| crystal | symmetry | system | method | result |
|---|---|---|---|---|
| Mg2CdZnSe4 | Pm | - | PET-OMat-S (machine-learned potential) | bulk modulus B 47 GPa |
| CuIn2Te4 | I-4 | (100)-plane biaxial strain: +2%, cell clamped out of plane | DFT-PBE | DOS near E_F (about ±0.2 eV) 0.561 states/eV per atom |